Zn/Ni(100) (single adatom) was studied in RPBE, where its nearest-neighbour distance to Ni at the preferred adsorption site equals 2.48 Å, its elevation above the unadsorbed surface's outermost atom at the energetically lowest site equals 1.72 Å, its Bader charge at the lowest-energy site equals 0.19 e and its magnitude of the Hirshfeld atomic spin population N↑ − N↓ of the adatom at the minimum-energy site equals 0.04 μ_B.